Simulation summary

At the LDA level, Ni₂GeAs(10-11) (space group P-6m2) (nonmagnetic calculation) shows a surface formation energy of 1.3 J m⁻².